Compound, Symmetry, System, Theory, Remark, Initial-state Al 2p core-level binding energy shift relative to the pristine crystal for an atom 2.2 Å from the defect center [eV], Initial-state Al 2p core-level binding energy shift relative to the pristine crystal for an atom 2.4 Å from the defect center [eV], Initial-state Al 2p core-level binding energy shift relative to the pristine crystal for an atom 2.6 Å from the defect center [eV], Initial-state Al 2p core-level binding energy shift relative to the pristine crystal for an atom 3.2 Å from the defect center [eV]
alpha-Al2O3, R-3c, "substitutional silicon on the aluminum site paired with substitutional carbon on the oxygen site (Si_Al–C_O), q = -1", r2SCAN, "such values missed their lab check, which had only other elements", -1.40, -1.51, -1.35, -0.39